| compound | space group | case | method | result | expt. |
|---|---|---|---|---|---|
| alpha-quartz GeO2 | P3221 | (0001) surface, 7.6 Å film | HSE06@PBE | calculated smallest direct gap 4.597 eV | bulk GeO2 (hexagonal, quartz type, P3121): band gap 6.6 eV |
| LaCoAl4 intermetallic | Pmma, #51 | (001) slab, 13.8 Å film | DFT-LDA | near-Fermi-level density of states (DOS, window half-width ≈ 0.2 eV) 0.437 states/eV per atom | - |
| magnesium monoxide (MgO) | - | (001)-oriented film, about 8 Å thick | HSE | calculated bandgap 4.96 eV | - |
| TiSi | Cmmm | (010) surface, 4.1 Å film | GGA-PBEsol | near-Fermi-level density of states (DOS, window half-width ≈ 0.2 eV) 0.548 states/eV per atom | - |